Calculations on an O vacancy holding one H in amorphous InGaZnO4 of low density (4.75 g/cm³) (charge +1, with H bonded to In at 1.82 Å, In at 2.11 Å, and 2.71 Å from the nearest O) with r2SCAN (remark: a learned potential made the glass; this method's wavenumbers just missed their lab check) yield a frequency of the highest harmonic H mode of 1421 cm⁻¹ and a Q_B(H) of -0.41 e.